Calculated properties

reaction Rh(MeCp)(chd)* → Rh(MeCp)* + chd* on Rh(211), chd: 1,3-cyclohexadiene by harmonic transition-state theory on r²SCAN+rVV10//rev-vdW-DF2 (remark: the same calculation in rev-vdW-DF2 missed its lab check on barriers; an adsorbate's ring lies on the surface, and has nearly left its metal; DFT didn't follow the whole path; the slab's lower magnetic state isn't used) → lg(k_fwd/s⁻¹) at 200 °C 11.8, lg(k_fwd/s⁻¹) at 300 °C 12.0, lg(k_fwd/s⁻¹) at 400 °C 12.2, common logarithm of the rate constant of the back reaction in s⁻¹ per site, at 300 °C and unit coverages -7.8
CH3CH2CH2* → CH3CHCH2* + H* on Al/Ru-terminated RuAl(110) by harmonic transition-state theory on RPBE//rev-vdW-DF2 → lg(k_fwd/s⁻¹) at 200 °C 12.7, lg(k_fwd/s⁻¹) at 300 °C 12.8, lg(k_fwd/s⁻¹) at 400 °C 12.8, common logarithm of the rate constant of the back reaction in s⁻¹ per site, at 300 °C and unit coverages 8.2
reaction Al(hfac)I* → Al(hfac)* + I* on Al/Cu-terminated θ-CuAl2(101), hfac: hexafluoroacetylacetonate by harmonic transition-state theory on r²SCAN+rVV10//rev-vdW-DF2 (remark: the same calculation in rev-vdW-DF2 missed its lab check on barriers) → lg(k_fwd/s⁻¹) at 200 °C 10.6, lg(k_fwd/s⁻¹) at 300 °C 11.0, lg(k_fwd/s⁻¹) at 400 °C 11.2, common logarithm of the rate constant of the back reaction in s⁻¹ per site, at 300 °C and unit coverages 10.4
Si3H8* → SiH3SiH2* + SiH3* on CO-precovered (8.6 nm⁻²) Ni/Si-terminated NiSi(111), 1.16 nm² cell by harmonic transition-state theory on RPBE//rev-vdW-DF2 (remark: the surface itself rearranges; the barrier may be too high, as the path starts above the reactants' lowest state; the layer rearranges into a higher form than its reference, and a lower one may exist; the reactant is unbound in this method, so this means little) → lg(k_fwd/s⁻¹) at 200 °C -34.0, lg(k_fwd/s⁻¹) at 300 °C -26.1, lg(k_fwd/s⁻¹) at 400 °C -20.6
surface reaction CH3CH2C(O)CHCCCH* + O* ⟶ CH2CH2C(O)CHCCCH* + OH* on the Ir(100) slab by harmonic transition-state theory on RPBE//rev-vdW-DF2 (remark: a lower path, on which other bonds change too, may exist) → lg(k_f/s⁻¹) at 200 °C, site-normalised, unit coverages -3.4, lg(k_f/s⁻¹) at 300 °C, site-normalised, unit coverages -0.6, lg(k_f/s⁻¹) at 400 °C, site-normalised, unit coverages 1.4, common logarithm of the rate constant of the back reaction in s⁻¹ per site, at 300 °C and unit coverages -1.5
the reaction cyclo[C(CH3)CH2CH2CH2CH]* → cyclo[C(CH3)CH2CH2CHCH]* + H* on Al-terminated D023-ZrAl3(110) by harmonic transition-state theory on RPBE//rev-vdW-DF2 (remark: the reactant is unbound in this method, so this means little) → lg(k_fwd/s⁻¹) at 200 °C 2.4, lg(k_fwd/s⁻¹) at 300 °C 4.3, lg(k_fwd/s⁻¹) at 400 °C 5.6
the reaction CH3CH2I* → CH2CH2I* + H* on Ru(0001) precovered with 1.3 PhEt per nm², 1.59 nm² cell, PhEt: ethylbenzene by harmonic transition-state theory on optB88-vdW//rev-vdW-DF2 (remark: the same calculation in rev-vdW-DF2 missed its lab check on clean surfaces' barriers; may be too fast, as any rise to the separated fragments isn't counted; a reactant or product has no intact minimum; further bonds break past the saddle) → lg(k_fwd/s⁻¹) at 200 °C 12.2, lg(k_fwd/s⁻¹) at 300 °C 12.3, lg(k_fwd/s⁻¹) at 400 °C 12.4
reaction MoHCp(CO)3* → MoHCp(CO)2* + CO* on Mo(110) precovered with 11.4 O per nm², 1.75 nm² cell by harmonic transition-state theory on RPBE//rev-vdW-DF2 (remark: a bond is so stretched that an adsorbate may be little more than its pieces; it may split as it lands; the layer has a lower arrangement that the search missed; may be too fast, as any rise to the separated fragments isn't counted) → lg(k_fwd/s⁻¹) at 200 °C 7.5, lg(k_fwd/s⁻¹) at 300 °C 8.3, lg(k_fwd/s⁻¹) at 400 °C 9.0
the reaction Ni(CH3N(CH2)CH2CH2N(CH3)CH3)Cl2* → NiCl2* + CH3N(CH2)CH2CH2N(CH3)CH3* on Al/Ni-terminated NiAl(110) by harmonic transition-state theory on rev-vdW-DF2 (remark: this method missed its lab check on barriers) → lg(k_fwd/s⁻¹) at 200 °C 8.2, lg(k_fwd/s⁻¹) at 300 °C 9.1, lg(k_fwd/s⁻¹) at 400 °C 9.7, common logarithm of the rate constant of the back reaction in s⁻¹ per site, at 300 °C and unit coverages 8.4
Co(CH2CHCH2)(CO)3(ads) → Co(CO)3(ads) + CH2CHCH2(ads) on CoSi2(111) (Si termination, Cl precoverage 8.1 nm⁻²), 1.49 nm² cell by harmonic transition-state theory on rev-vdW-DF2 (remark: this method missed its lab check on clean surfaces' barriers; the surface itself rearranges; a lower path may have been missed; may be too fast, as any rise to the separated fragments isn't counted) → lg(k_fwd/s⁻¹) at 200 °C -10.7, lg(k_fwd/s⁻¹) at 300 °C -6.5, lg(k_fwd/s⁻¹) at 400 °C -3.6, log10(reaction probability per collision from the gas) at 300 °C, site blocking by the layer ignored -20.4